ordered K₀.₅Rb₀.₅Co₂Se₂ in Cmmm was studied in HSE06 (remark: doubtful), where its RbCo₂Se₂–KCo₂Se₂ mixing energy (I4/mmm endmembers as reference) equals 1.636 meV atom⁻¹.